Q: What does r2SCAN+SOC give for zirconium-site bismuth (site 1 of 2) in Zr4SnS8 [R-3m] (1 in 8)?
A: The DOS within ~0.4 eV of EF is 0.405 states/eV per atom.

Q: What does r2SCAN+rVV10 give for the Co2Pt2NiAl(010) surface [C2/m] (5.5 Å film)?
A: The electron work function is 4.90 eV.

Task: estimate the r2SCAN+SOC result for ordered Zr1.5Ti1.5TaN [Fmmm].
Answer: cell volume per atom 16.2 Å^3/atom

Task: estimate the PET-MAD-S 1.6 (machine-learned potential) result for a neutral W-on-Al antisite in V3W2Al [P4/mmm] (24-atom cell, from the pure elements).
Answer: formation energy 0.15 eV

Q: What does HSE06 hybrid DFT give for BaSr3O4 [Amm2] (remark: doubtful: two programs disagree under PBEsol)?
A: The formation enthalpy is -2.62 eV per atom.

Q: What does r2SCAN meta-GGA give for a neutral Te vacancy in YScCTe [P63mc] (32-atom cell)?
A: The avg. 1NN radial relaxation around the defect (+ outward, − inward) is 0.055 Å and the maximum change in position of a host atom is 0.071 Å.

Task: estimate the MACE-MPA-0 (machine-learned potential) result for RuRh8 [I4/mmm].
Answer: cell volume per atom 14.1 Å^3/atom

Task: estimate the r2SCAN+rVV10 result for W2SnS5Te [Cm].
Answer: conduction-band effective mass 1.27 m₀

Q: What does r2SCAN meta-GGA give for the Ti3RhPt2(110) surface [P4/mmm] (8.0 Å film)?
A: The average nearest-neighbor distance is 2.640 Å, the film thickness measured between the outermost atomic centers is 6.533 Å and the minimum interatomic distance is 2.483 Å.

Task: estimate the HSE06 hybrid DFT result for the KZnP(11-20) surface [P6_3/mmc] (8.1 Å film).
Answer: ionization potential 4.18 eV

Task: estimate the HSE06 hybrid DFT result for a neutral Se vacancy (site 2 of 4) in Pb6SnSe4Te3 [Cm] (42-atom cell) (remark: doubtful).
Answer: theoretical largest spacing between adjacent energy levels near the Fermi level 0.462 eV

Q: What does HSE06 hybrid DFT give for a neutral oxygen monovacancy (site 2 of 4) in Mg2GeSi2O8 [C2/m] (26-atom cell) (remark: doubtful: the result may have an error that comes from the set-up or the analysis)?
A: The avg. 1NN radial relaxation around the defect (+ outward, − inward) is 0.027 Å.

Task: estimate the HSE06 hybrid DFT result for Mn2SSe2 [R-3m].
Answer: DOS within ~0.2 eV of EF 0.245 states/eV per atom, spin polarisation in the vicinity of the Fermi level 100 % and largest atomic spin magnetic moment 4.245 Bohr magnetons

Q: What does DFT-LDA give for the ZnAl4As4Se(11-20) surface [R3m] (8.0 Å film)?
A: The EA is 4.35 eV.

Task: estimate the LAK result for mercury-site indium in ordered Cd0.5Hg0.5S [R-3m] (1 in 7).
Answer: theoretical largest spacing between adjacent energy levels near the Fermi level 0.800 eV and theoretical E_gap (HOMO-LUMO) 0.000 eV

Task: estimate the GGA-PBEsol result for a neutral scandium monovacancy in ordered In0.5Sc0.5N [Pmc2_1] (32-atom cell, from the pure elements).
Answer: formation energy 10.28 eV